First-principles data

AgSn5 in #65 was studied in r2SCAN, where its interband ε2 (3 eV) equals 10 and its interband ε2 (5 eV) equals 2.4. Within r2SCAN, YMgRh in P-62m is found to have an interband ε2 (0.5 eV) of 46, an interband ε2 (0.75 eV) of 47, an interband ε2 (1 eV) of 45, an interband ε2 (1.25 eV) of 43, an interband ε2 (1.5 eV) of 24 and an interband ε2 (2 eV) of 17.